DFT results

compound	case	functional	remark	energy relative to AbBcBbA BcCaCcB stacking [meV per unit cell]	vertical distance between the nearest atomic planes of adjacent layers [angstrom]	change in electrostatic potential from the bottom vacuum to the top vacuum [mV]
parallel bilayer of MoSi2N4 with its upper layer shifted 1/6 of the cell's long diagonal from AbBcBbA AbBcBbA stacking	sites lettered from the bottom, anions in capitals, AbBcBbA BcCaCcB is at 1/3	r²SCAN+rVV10	not checked against measurements	37.64	3.255	26.3